{"compound": "LaY2RhPd2In3", "space_group": "Amm2", "method": "MACE-MPA-0 (machine-learned potential)", "bulk modulus [GPa]": 81}